Simulation summary

Crystal; System; Theory; W–O(carboxyl) bond length [Å]; Shortest bond length from W to oxo [Å]; Longest bond length from W to oxo [Å]; Tungsten–hydroxide bond length [Å]; W–O(water) bond distance [Å]
uncharged aqueous species [WO2(C2H4O2)(OH)2(H2O)]; "distorted octahedral, singlet, ligand bound by 1 carboxyl O, protonated at carboxyl O; ligand, in any protonation state: acetate"; B3LYP-D4/C-PCM with no outer waters; 2.349; 1.729; 1.763; 1.931; 2.319